DFT results

With r2SCAN-D4//ωB97X-D3(BJ), we obtain for the Zn + O2CH dissociation channel of the isolated Zn(O2CH) molecule (remark: not checked against measurements) a BDE at 0 K of 2.10 eV.